Si: silicon with 3 As added and 2 Si removed, in charge state +2, structure e81804; PBEsol; energy relative to the initial configuration: -0.38 eV